- LiAgAl2Se4 in I-42m: DFT-PBEsol (remark: without LO-TO splitting) highest Γ-point phonon frequency 408 cm-1
- Zn₆Te₅S in I222, orthorhombic: MACE-MPA-0 (machine-learned potential) (remark: without LO-TO splitting) highest Γ-point phonon frequency 232 cm-1
- Nb₃Ru₄Sn in R3̄m, rhombohedral: DFT-r2SCAN (remark: without LO-TO splitting) highest Γ-point phonon frequency 212 cm-1
- CuMg3O4 in R-3m: SevenNet-0 (machine-learned potential) (remark: without LO-TO splitting) highest Γ-point phonon frequency 577 cm-1
- Ta₄IrCd₃ in Pmmm, orthorhombic: DFT-PBEsol (remark: without LO-TO splitting) highest Γ-point phonon frequency 198 cm-1
- V₅Tl in Cmmm, orthorhombic: DFT-PBEsol (remark: without LO-TO splitting) highest Γ-point phonon frequency 316 cm-1
- ZnAg2Mn2O6 in R-3: PET-OMat-S (machine-learned potential) (remark: without LO-TO splitting) highest Γ-point phonon frequency 532 cm-1
- CrSO₆ in P4/mmm, tetragonal: CHGNet 0.3.0 (machine-learned potential) (remark: without LO-TO splitting) highest Γ-point phonon frequency 1144 cm-1
- Sn₄Si₂TeSe in P6̄m2, hexagonal: PET-MAD-S 1.6 (machine-learned potential) (remark: without LO-TO splitting) highest Γ-point phonon frequency 227 cm-1
- BaMgC₂N₄ in R3̄m, rhombohedral: PET-OMat-S (machine-learned potential) (remark: without LO-TO splitting) highest Γ-point phonon frequency 2263 cm-1
- LaLuAl2O6 in P-3m1: MACE-MPA-0 (machine-learned potential) (remark: without LO-TO splitting) highest Γ-point phonon frequency 831 cm-1
- SnMgSSe, two-dimensional crystal, in-plane εxx = εyy = +1.5%: DFT-PBEsol (remark: without LO-TO splitting) highest Γ-point phonon frequency 417 cm-1
- Co₄Pd₃Cu in Immm, orthorhombic: MACE-MPA-0 (machine-learned potential) (remark: without LO-TO splitting) highest Γ-point phonon frequency 223 cm-1
- Sc₅Co₄Sn in P4/mmm, tetragonal: PET-OMat-S (machine-learned potential) (remark: without LO-TO splitting) highest Γ-point phonon frequency 304 cm-1
- K₂BaCd₂Te₄ in C2/m, monoclinic: MACE-MPA-0+D3(BJ) (machine-learned potential) (remark: without LO-TO splitting) highest Γ-point phonon frequency 152 cm-1
- HfSiSe (hafnium silicon selenide) in P4/nmm, tetragonal, +1% (100) biaxial strain: DFT-PBEsol (remark: without LO-TO splitting) highest Γ-point phonon frequency 328 cm-1